{"formula": "NiIn2SnO6", "sg": "R3", "xc": "DFT-r2SCAN", "formation energy per atom [eV per atom]": -1.7}
{"formula": "Hf6TiMnPd4", "sg": "I4mm", "case": "+1.5% shear strain between [110] and [001]", "xc": "PET-OMat-S (machine-learned potential)", "remark": "not the ground state", "E_strained − E_unstrained [meV/atom]": 0.773, "shearing stress (τ) [GPa]": 0.897}
{"formula": "fluorite americium dioxide", "xc": "PBEsol+SOC", "remark": "doubtful", "DOS near E_F (about ±0.2 eV) [states/eV per atom]": 1.061}
{"formula": "zinc-blende CdS", "sg": "F-43m", "lab value": "band gap = 2.42 eV (sphalerite, 298 K)", "xc": "PBE0", "calculated bandgap [eV]": 2.6}
{"formula": "NpAu2Ge2", "sg": "I4/mmm", "xc": "AM05", "remark": "not the ground state", "net magnetic moment μ [μ_B/atom]": 0.8}
{"formula": "NaCl-type barium oxide", "lab value": "smallest direct gap = 3.98 eV (NaCl type, single crystal, 2 K, direct gap at X point)", "xc": "sX-LDA", "calculated E_g (direct) [eV]": 2.816, "reciprocal of the direction-averaged inverse hole effective mass [m0]": 0.900}
{"formula": "Sr2TaNO3", "sg": "Immm", "case": "+1.5% biaxial strain in the (001) plane", "xc": "revTPSS", "calculated bandgap [eV]": 0.7}
{"formula": "germanium disulfide (GeS2)", "sg": "Fd-3m", "xc": "DFT-HSE06", "calculated E_g (direct) [eV]": 1.431}
{"formula": "rock-salt aluminum nitride", "case": "+1.5% uniaxial strain along [001], other dimensions held", "xc": "TASK", "CBM effective mass [m0]": 0.33}
{"formula": "bcc antimony", "case": "at 2 GPa", "xc": "PBEsol+SOC", "DOS near E_F (about ±0.2 eV) [states/eV per atom]": 0.589, "⟨v_F⟩ [10⁵ m/s]": 14.56}
{"formula": "ordered AlAs0.4Sb0.6", "sg": "R-3m", "case": "+2% uniaxial strain along [0001], other dimensions held", "xc": "DFT-r2SCAN", "DOS near E_F (about ±0.2 eV) [states/eV per atom]": 0.359, "E_strained − E_unstrained [meV/atom]": 3.379, "uniaxial stress (+ tensile, − compressive) [GPa]": 2.420}
{"formula": "copper gallium telluride (CuGaTe2)", "sg": "P-4m2", "xc": "DFT-r2SCAN", "average volume per atom [A^3/atom]": 27}
{"formula": "Cu2TiSe2Te", "sg": "Imm2", "case": "+1.5% biaxial strain in the (001) plane", "xc": "DFT-r2SCAN", "remark": "doubtful: two programs disagree under PBEsol", "CBM effective mass [m0]": 1.89}
{"formula": "PbLaPSe", "sg": "R3m", "xc": "DD-RSH-CAM", "calculated bandgap [eV]": 1.2}
{"formula": "MnNi7", "sg": "P-6m2", "xc": "PBEsol+SOC", "net magnetic moment μ [μ_B/atom]": 0.9}
{"formula": "Fe6CoSi7", "sg": "P4/mmm", "xc": "DFT-PBEsol", "average volume per atom [A^3/atom]": 10}